Calculated properties

With PBEsol, we obtain for Bi6O8Se (R-3, #148) a calculated minimum direct band gap of 1.933 eV.

With WC, we obtain for Br5Cu3K2 (C2/m, #12) (remark: doubtful) a directional harmonic mean hole mass ⟨1/m_h*⟩⁻¹ of 1.898 m₀.

With r2SCAN, we obtain for AsP2SeY4 (P2/m, #10) a volume per atom of 23.6 A^3/atom.

With PBEsol+SOC, we obtain for AlMn5Pb2 (I4/mmm, #139) a net spin moment of 1.65 μB/atom.

With PBEsol, we obtain for O8V2W (P1, #1) (ordering with P1 symmetry, 75% of pairs unlike) a volume per atom of 12.6 A^3/atom.

Calculations on CoLa3O (Pm-3m, #221) with r2SCAN yield a N(E) within ~0.2 eV of E_F of 1.107 states/eV per atom, a spin polarisation in the vicinity of the Fermi level of -11.55 % and a largest single-site spin moment (m_max) of 2.024 μ_B.

Calculations on Ba2WO5 (Pnma) (+2.25% shear strain between [001] and [100]) with r2SCAN (remark: doubtful) yield a directional harmonic mean hole mass ⟨1/m_h*⟩⁻¹ of 5.524 m₀.

With PET-MAD-S 1.6 (machine-learned potential), we obtain for Y2As (P4/nmm) a volume per atom of 25.1 A^3/atom.

Calculations on Au6InSn (Cmmm, #65) with PBEsol yield a volume per atom of 18.7 A^3/atom.

With BEEF-vdW, we obtain for La4Ni3O8 (I4/mmm) (at 8 GPa) a calculated band-gap energy of 0.00 eV.

Calculations on AgIrS2 (P-3m1) with vdW-DF-cx yield an electron effective mass m* of 0.24 m₀.

Calculations on In3N4Y (Pm-3m, #221) with r2SCAN yield a Hill-averaged shear modulus G_H of 109.2 GPa, an E_VRH of 271.1 GPa, a single-crystal elastic constant C11 of 294.2 GPa, a single-crystal elastic constant C12 of 115.3 GPa, a single-crystal elastic constant C44 of 124.7 GPa and a Voigt-Reuss-Hill Poisson ratio ν_VRH of 0.242.

With HSE06, we obtain for Cd3O8Pb5 (Cm, #8) a volumetric mass density of 8.524 g/cm^3, a mean nearest-neighbor separation of 2.180 Å, a lattice parameter a of 10.21 Å, a b-axis length of 9.742 Å, a unit-cell parameter c of 7.393 Å and a β (conventional cell) of 127.3 °.

Calculations on YSiTe3 (P-31m) with MACE-MPA-0+D3(BJ) (machine-learned potential) yield a Hill-averaged shear modulus G_H of 13.02 GPa, an E_VRH of 31.73 GPa, a single-crystal elastic constant C11 of 59.50 GPa, a single-crystal elastic constant C12 of 13.91 GPa, a single-crystal elastic constant C13 of 4.04 GPa and a single-crystal elastic constant C33 of 24.65 GPa.

Calculations on Ni2CuSn4 (R-3m) with PET-OMAD-S (machine-learned potential) yield a volume per atom of 18.4 A^3/atom.

Calculations on C2FeY (P4/nmm, #129) (at the lattice parameters of LuFeC2) with HSE03 yield a net spin moment of 0.39 μB/atom.

With BEEF-vdW, we obtain for Fe2Ni3Pt5 (C2/m, #12) (remark: doubtful: it includes the strain energy of another functional's geometry) a formation enthalpy of -0.10 eV/atom.

Calculations on Ru2MoCrN4 (P-6m2) with SevenNet-l3i5 (machine-learned potential) yield a bulk modulus B_0 of 398 GPa.

With PET-OMat-S (machine-learned potential), we obtain for Pb3PdSr (I4mm, #107) a frequency of the lowest Γ-point optical mode (negative values denote imaginary frequencies) of 34.17 cm^-1.

With WC, we obtain for ordered Cd0.5Hg0.5Se0.75Te0.25 (R3m, #160) (remark: doubtful: it includes the strain energy of another functional's geometry) a formation enthalpy of -0.34 eV/atom.

Calculations on Ni5Pt3 (P4/mmm, #123) with optB88-vdW+SOC yield a net spin moment of 0.47 μB/atom.

With PBEsol, we obtain for AgCoRu2 (P4/mmm, #123) a volumetric mass density of 11.50 g/cm^3, a mean nearest-neighbor separation of 2.546 Å, a lattice parameter a of 2.618 Å, a unit-cell parameter c of 7.772 Å and an average Ag-site bond length (12 nearest neighbors) of 2.777 Å.

Calculations on AgCd2InSe4 (Cm, #8) with HSE06 yield a calculated minimum direct band gap of 0.735 eV and a directional harmonic mean hole mass ⟨1/m_h*⟩⁻¹ of 0.297 m₀.

Calculations on CoRh (P4/nmm, #129) with HSE06 yield a calculated band-gap energy of 0.00 eV.

With MACE-MPA-0 (machine-learned potential), we obtain for TiSi (Cmmm) (+1.5% uniaxial strain along [001]) (remark: without LO-TO splitting) a highest optical phonon frequency at Γ of 363 cm^-1.

With DD-PBE0, we obtain for tungsten bronze K2LaNb5O15 (biaxially strained by -3.6% in the (001) plane) a calculated minimum direct band gap of 3.763 eV.

With SevenNet-0 (machine-learned potential), we obtain for CdSbSe2I (C2/m) a formation enthalpy of -0.46 eV/atom.

With evGW0@r2SCAN, we obtain for Ga2MgO6Sn (P-3m1, #164) a calculated minimum direct band gap of 3.082 eV and a median energy of optical excitations of 12.36 eV.

Calculations on ordered Cd0.75Hg0.25Se (Pm, #6) (biaxially strained by -3.6% in the (100) plane) with PET-MAD-S 1.6 (machine-learned potential) yield an E(ε) − E(0) of 19.03 meV/atom and a direction-averaged in-plane stress σ_ip (positive for tension) of -2.964 GPa.

With rSCAN, we obtain for Ba2NiPtRu2Ge4 (P-4m2) (+2.25% biaxial strain in the (001) plane) a N(E) within ~0.2 eV of E_F of 0.418 states/eV per atom.

Calculations on CoH6K2Mg (P-3m1, #164) (P = 5 GPa) with r2SCAN yield a volume per atom of 11.8 A^3/atom.

With EAM (force field), we obtain for Ti2Co3Al2 (R3m) (remark: doubtful: it relaxed to a cell whose proportions differ from the given one's by over 8%) a Hill-averaged shear modulus G_H of 46.05 GPa, an E_VRH of 121.8 GPa, a single-crystal elastic constant C11 of 193.4 GPa, a single-crystal elastic constant C12 of 85.28 GPa, a single-crystal elastic constant C13 of 68.28 GPa and a single-crystal elastic constant C33 of 195.9 GPa.